Calculated properties

Compound	Space group	Case	measured	Method	Remark	Computed bandgap [eV]
Ga₂AlAs₂Sb (100) surface	I4̄m2	8.4 Å film	-	vdW-DF-cx	-	0.87
ordered CdBr₀.₅Cl₁.₅	Fmm2	-	-	RPBE+D3	-	2.82
SnBiSbTe4	R3m	-	-	HSEsol	doubtful: the step to a band edge, which was taken from another method's bands, may not hold here	0.44
ordered Cd₀.₅Hg₀.₅Te	-	(112̄0) slab, about 9 Å thick ({110} on the underlying cubic axes)	-	BLYP	-	0.91
CaI2	Pnnm	(001) surface, 11.4 Å film	bulk CaI2 (P-3m1): band gap 6.0 eV	HSE06@PBE	-	4.67
cadmium dichloride (001) surface	Pnnm	7.8 Å film	bulk CdCl2 (phase not stated): band gap 6.7 eV (35 K, approximate, onset of interband transition above exciton peak, reflectance)	DFT-HSE06	-	4.11
ordered Cd₀.₅Hg₀.₅S (112̄0) surface	R3m	4.1 Å film	-	HSE06@PBE	-	2.49
titanium(IV) oxide	-	(110) slab, about 10 Å thick, with Se for the outermost O	-	HSE03	-	0.00
BaLa₂ZrO₆ (001) surface	P2₁/c	6.0 Å film	-	HSE06@PBE	-	4.25
lanthanum yttriate (112̄0) surface	P3m1	5.7 Å film	-	HSE06@PBE	-	3.85
c-boron nitride (110) surface	-	6.4 Å film	bulk BN (cubic, F-43m): band gap 6.5 eV (300 K)	DFT-PBEsol	-	2.13
zinc blende mercury(II) selenide (110) surface	-	6.6 Å film	bulk HgSe (F-43m): band gap 0.0 eV (zero-gap material)	DFT-PBE	-	0.66
NbMnP (010) surface	Pnma	5.4 Å film	-	DFT (LDA)	-	0.00
SnCu	-	(101̄0) slab, about 11 Å thick, with Bi for the outermost Sn	-	DFT-PBE	-	0.00
ordered Ga₀.₅Al₀.₅N (100) surface	Pmn2₁	6.3 Å film	-	HSE06@PBE	-	3.60
lithium chloride	P6₃mc	-	LiCl (Fm-3m): band gap 9.5 eV (approximate, exciton absorption not clearly separated, optical absorption)	DFT-PBE	-	5.92
germanium	P4₃2₁2	-	-	DFT-HSE06	doubtful: the step to a band edge, which was taken from another method's bands, may not hold here	0.75
potassium yttrium tetrafluoride	-	(112̄0) slab, about 8 Å thick (on the ordered crystal's own axes), with Cs for the outermost K	-	DFT-PBE	-	6.36
GeAsSe	Pnna	sheet, 2 layers	-	HSE06@PBE	-	2.58
ordered Mg₀.₆Zn₀.₄O (100) surface	C2/m	17.5 Å film	-	PBE+D3	-	0.00
Ta₃B₂	P4/mbm	-	-	WC	-	0.00
K₂AuSb	Cmcm	-	-	PBEsol+D3	-	0.89
Al₃P₂As (100) surface	Imm2	7.8 Å film	-	PBE+D3	-	1.29
BaFeO₃	Pm3̄m	-	-	HSEsol	-	0.00